formula  space group  case  functional  remark  maximum zone-center phonon frequency (no LO-TO splitting) [cm⁻¹]  measured
M'-YTaO4  -  +3% shear strain between [010] and [100]  DFT-HSE06  without LO-TO splitting  828  unstrained YTaO4 (M' (modified monoclinic), P2/c): highest zone-centre phonon = 818 cm⁻¹ (powder, Raman-active modes only, Raman spectroscopy)
cubic Sc6Ga2O  Fm-3m  -  DFT-PBEsol  without LO-TO splitting  476  -
LuIn2Al  P4/mmm  -  DFT-r2SCAN  without LO-TO splitting  214  -
rhombohedral MgCd3S2Se2  R-3m  -  DFT-r2SCAN  without LO-TO splitting  296  -
tetragonal BaSeO4  I4_1/amd  -  DFT-PBEsol  without LO-TO splitting  839  -
rhombohedral ZnPb3S3Se  R3m  -  PET-MAD-S 1.6 (machine-learned potential)  without LO-TO splitting  256  -
TlHfS2Cl  P21/m  -  DFT-PBEsol  without LO-TO splitting  328  -
Ga2Al3As5  I-4m2  -  DFT-r2SCAN  without LO-TO splitting  394  -
L10 FePt  P4/mmm  -  SevenNet-0 (machine-learned potential)  without LO-TO splitting  139  -
trigonal ZnI2  P-3m1  on the lattice of ZnAt2  BEEF-vdW  without LO-TO splitting  140  -
trigonal TaWSi2C4  P3m1  -  PET-OMAD-S (machine-learned potential)  without LO-TO splitting  768  -
rhombohedral Ge3Si11  R3m  +2.4% uniaxial strain along [1-100]  Tersoff (force field)  without LO-TO splitting  517  -